DFT results

Formula, System, Theory, Result
complex of B-for-Al and Sc-for-Al substitutions at a (21-30)-plane 180° domain wall in the wurtzite phase of AlN, "an IDB* with a kink every 2½ cells, whose step moves those kinks, charge 0, defect at (0.333, 0.667, 0) and (-0.333, 0.333, -0.5) of the non-polar parent's cell, one defect per 82 Å² of wall", r2SCAN+rVV10, shortest bond of B (at its best place at the wall) 1.57 Å; Bader charge of B (at its best place at the wall) 2.20 e; shortest bond of Sc (at its best place at the wall) 2.03 Å; Bader charge of Sc (at its best place at the wall) 1.89 e; shortest bond of B (in its preferred domain) 1.59 Å; Bader charge of B (in its preferred domain) 2.18 e
boron substituting for gallium at the 180-degree domain wall on (21-30) in wurtzite GaN, "an IDB* with a kink every 2½ cells, whose step moves those kinks, charge 0, one defect per 87 Å² of wall", r2SCAN+rVV10, shortest bond of B (at its best place at the wall) 1.63 Å; Bader charge of B (at its best place at the wall) 2.21 e; shortest bond of B (in its preferred domain) 1.65 Å; Bader charge of B (in its preferred domain) 2.20 e